crystal & space group & method & remark & total magnetic moment per atom [μ_B/atom] \\
\hline
monoclinic PtTe4Ti2 & C2/m, no. 12 & r2SCAN+rVV10 & the magnetic order is undecided & 0.03 \\
tetragonal AgAsMn & P4/nmm, no. 129 & r2SCAN & - & 0.00 \\
hexagonal Ag2MoPtTe6 & P-6, no. 174 & r2SCAN+rVV10 & - & 0.00 \\
ZnInSbPo & R3m & r2SCAN+rVV10 & - & 0.00 \\
Fr2HgO2 & R-3m & r2SCAN & - & 0.00 \\
rhombohedral AlCu2FeO4 & R-3m, no. 166 & r2SCANh & - & 0.62 \\
tetragonal K5N3Si & P-4m2, no. 115 & r2SCAN & the magnetic order is undecided & 0.04 \\
rhombohedral O5RhSc2 & R-3m, no. 166 & r2SCAN & the magnetic order is undecided & 0.07 \\
triclinic Ga2MoO6 & P-1, no. 2 & r2SCAN+U & - & 0.00 \\
tetragonal NiSb2Te5 & I4/mmm, no. 139 & r2SCAN+rVV10 & - & 0.00 \\
triclinic LaS6SbTi & P-1, no. 2 & r2SCAN+rVV10 & - & 0.00 \\
orthorhombic AgCu2Se2 & Pmma, no. 51 & r2SCAN & - & 0.00 \\